[PBEsol ΔSCF on r2SCAN+rVV10 geometries] pristine W(110), surface W atom (bonded to 10 W, and to N of the adsorbate; 0.2 Å above the adsorbate-free surface's top heavy atom; one of 3 alike) beside intact adsorbed Ti(NMe2)4, coverage = 0.88/nm2 (remark: its lab check passed, but had no case like this; at best metastable, as a reacted form is lower): W 4f7/2 BE (vs. EF, one-point calibration to experiment) = 31.30 eV, EB(W 4f7/2) − EB(substrate W 4f7/2) = -0.09 eV